Task: estimate the r2SCAN meta-GGA result for a silicon–carbon defect pair (Si_In–C_O) in bixbyite In2O3 (remark: the host may rearrange around C_O–Si_In(+7); C_O–Si_In(+7) may not be converged; C_O–Si_In(+5) has rearranged away from the named sites; C_O–Si_In(+5) may not be converged).
Answer: transition level above valence band (+7/+5) -0.06 eV